Simulation summary

| Crystal | Space group | Case | Method | Remark | Energy of formation [eV] |
|---|---|---|---|---|---|
| Hf$_5$AlSn$_2$ | C2/c | neutral Sn on the Al site (Sn$_{\mathrm{Al}}$), relative to the pure elements, supercell of 32 atoms | PBEsol | - | -0.23 |
| Hf$_5$Al$_{11}$ | P4mm | neutral H interstitial defect (H$_{\mathrm{i}}$), supercell of 32 atoms, under hafnium-rich conditions | vdW-DF3-opt1 | doubtful: it includes the strain energy of another functional's geometry | 0.06 |
| Sc$_4$VRu$_5$ | P4/mmm | neutral Ru on the vanadium site (Ru$_{\mathrm{V}}$), relative to the pure elements, supercell of 40 atoms | PET-OMat-S (machine-learned potential) | - | 1.68 |
| Ni$_6$In$_2$N | P4/mmm | neutral Ni vacancy (V$_{\mathrm{Ni}}$) (12-fold site), relative to the pure elements, supercell of 36 atoms | PBEsol | - | 0.77 |
| Ga$_6$AlN$_3$P$_4$ | R3m | neutral N on the P site (N$_{\mathrm{P}}$) (site 2 of 4), relative to the pure elements, supercell of 56 atoms | r2SCAN+D4 | - | -0.14 |
| Zr2RhPt3Si4 | P-4m2 | neutral Rh vacancy, 40-atom cell, from the pure elements | PET-OMat-S (machine-learned potential) | - | 2.00 |
| In$_2$Ga$_4$AlSb$_7$ | Imm2 | neutral H interstitial defect (H$_{\mathrm{i}}$), relative to the pure elements, supercell of 28 atoms | PBEsol | - | 1.26 |
| Ni$_2$AuAgSn$_4$ | C2/m | neutral Au on the Ni site (Au$_{\mathrm{Ni}}$), relative to the pure elements, supercell of 32 atoms | PET-OMat-S (machine-learned potential) | - | 0.38 |